DFT results

BaAlGaPo4 (I222) / PET-MAD-S 1.6 (machine-learned potential) / enthalpy of formation -0.76 eV atom⁻¹
MgZr₂Ge (No. 123) / MS2 / enthalpy of formation -0.34 eV atom⁻¹